Computed values

ωB97M-V//ωB97X-D3(BJ) run on gaseous BCl(OEt), name: chloro(ethoxo)boron finished: Cl 3p weight in the excess-electron MO of the fragmented anion = 97 %, root-mean-square (RMS) radius of the attached electron's orbital in the fragmented anion = 1.3 Å